DFT results

Sc3Zn4Al2 in C2/m | LDA | density of states N(E) averaged over approximately EF ± 0.2 eV 0.686 states/eV per atom
Y2Pt6Si in R-3m | mBEEF | density of states N(E) averaged over approximately EF ± 0.2 eV 0.328 states/eV per atom
RuNi4Al5 in C2/m, (100) surface, 17.8 Å film | HISS | density of states N(E) averaged over approximately EF ± 0.2 eV 0.255 states/eV per atom
Zr6MoRh in I4/mmm | BEEF-vdW | density of states N(E) averaged over approximately EF ± 0.2 eV 1.098 states/eV per atom
(1 1 0)-oriented MgHf2Ir3 surface in P4/mmm, film thickness 8.9 Å | PBEsol (remark: doubtful) | density of states N(E) averaged over approximately EF ± 0.2 eV 0.483 states/eV per atom
(11-20)-oriented TiNb3C2As2 surface in P3m1, film thickness 6.5 Å | r²SCAN+rVV10 | density of states N(E) averaged over approximately EF ± 0.2 eV 0.494 states/eV per atom
(0 0 1)-oriented RhSn4 surface in I4_1/acd, film thickness 17.4 Å | HSE06 (remark: doubtful) | density of states N(E) averaged over approximately EF ± 0.2 eV 0.217 states/eV per atom
(0 1 0)-oriented Pu2Pt surface in Pnma, film thickness 8.2 Å | LDA | density of states N(E) averaged over approximately EF ± 0.2 eV 4.923 states/eV per atom | degree of spin polarisation around EF 84.10 % | maximum atom-resolved spin moment 4.999 μB
(0 1 0)-oriented Sc5SbSe4 surface in Immm, film thickness 9.7 Å | r²SCAN+SOC | density of states N(E) averaged over approximately EF ± 0.2 eV 0.673 states/eV per atom
(11-20)-oriented HfZrN surface in P3m1, film thickness 14.5 Å | HSE06 | density of states N(E) averaged over approximately EF ± 0.2 eV 0.494 states/eV per atom
TaMoN in R3m | r²SCAN+SOC | density of states N(E) averaged over approximately EF ± 0.2 eV 0.589 states/eV per atom | average Fermi velocity 3.623 10⁵ m/s
V6Ga2C in I4/mmm, (101) surface, 4.4 Å film | r2SCAN | density of states N(E) averaged over approximately EF ± 0.2 eV 1.227 states/eV per atom
(1 0 0)-oriented La4InTe3 surface in I4/mmm, film thickness 12.8 Å | HSE06 | density of states N(E) averaged over approximately EF ± 0.2 eV 0.318 states/eV per atom
(1 1 0)-oriented ZrPt5Zn4 surface in P4/mmm, film thickness 6.1 Å | r2SCAN (remark: doubtful) | density of states N(E) averaged over approximately EF ± 0.2 eV 0.314 states/eV per atom
ordered W1.5Mo1.5Al in R32 | PBEsol | density of states N(E) averaged over approximately EF ± 0.2 eV 0.442 states/eV per atom | arithmetic mean of the Voigt and Reuss shear moduli 139.5 GPa | Young's modulus (Voigt–Reuss–Hill average) 353.7 GPa | C11 431.9 GPa | C12 155.0 GPa | C13 174.8 GPa
Zr4WZn3 in P4/mmm, (110) surface, 9.5 Å film | HSEsol | density of states N(E) averaged over approximately EF ± 0.2 eV 0.652 states/eV per atom
(0 0 1)-oriented Ni3Ge4 surface in C2/m, film thickness 9.3 Å | PBEsol | density of states N(E) averaged over approximately EF ± 0.2 eV 0.531 states/eV per atom
ScZr2N3 in P-3m1, (10-10) surface, 5.5 Å film | PBEsol | density of states N(E) averaged over approximately EF ± 0.2 eV 0.630 states/eV per atom
(11-20)-oriented Ba6IrPt surface in R-3, film thickness 11.4 Å | optB88-vdW | density of states N(E) averaged over approximately EF ± 0.2 eV 0.906 states/eV per atom
InGaTe in P3m1, (11-20) surface, 10.4 Å film | WC | density of states N(E) averaged over approximately EF ± 0.2 eV 0.302 states/eV per atom
TiPdAu in I4mm, (110) surface, 9.4 Å film | r2SCAN | density of states N(E) averaged over approximately EF ± 0.2 eV 0.652 states/eV per atom
BaPdNiGa in R3m | MGGAC | density of states N(E) averaged over approximately EF ± 0.2 eV 0.508 states/eV per atom | average Fermi velocity 4.428 10⁵ m/s
MgCu2In in P63/mmc, (10-10) surface, 11.3 Å film | PBEsol (remark: doubtful) | density of states N(E) averaged over approximately EF ± 0.2 eV 0.395 states/eV per atom
(11-20)-oriented Fe5Pt surface in R-3m, film thickness 3.9 Å | HSE06 (remark: not the ground state) | density of states N(E) averaged over approximately EF ± 0.2 eV 0.274 states/eV per atom | maximum atom-resolved spin moment 3.442 μB
RhBi2 in P21/c, (001) surface, 6.2 Å film | r2SCAN | density of states N(E) averaged over approximately EF ± 0.2 eV 0.392 states/eV per atom
Pt4AgCu5 in P4/mmm | HISS | density of states N(E) averaged over approximately EF ± 0.2 eV 0.308 states/eV per atom
(1 0 0)-oriented SrPdAgAs2 surface in P4/nmm, film thickness 6.6 Å | HSE06 | density of states N(E) averaged over approximately EF ± 0.2 eV 0.535 states/eV per atom
BaCaZn in C2/m, (010) surface, 8.8 Å film | r²SCAN+SOC | density of states N(E) averaged over approximately EF ± 0.2 eV 1.028 states/eV per atom
(1 0 0)-oriented Ti2Al5 surface in C2/m, film thickness 5.7 Å | HSE06 | density of states N(E) averaged over approximately EF ± 0.2 eV 0.600 states/eV per atom
Sc2In2S in R-3m, (11-20) surface, 3.5 Å film | HSE06 | density of states N(E) averaged over approximately EF ± 0.2 eV 0.897 states/eV per atom
RuCo2CuAl4 in I4/mmm | r2SCAN | density of states N(E) averaged over approximately EF ± 0.2 eV 0.308 states/eV per atom
(1 0 0)-oriented YRu2CP surface in Cmcm, film thickness 5.6 Å | SOGGA | density of states N(E) averaged over approximately EF ± 0.2 eV 0.724 states/eV per atom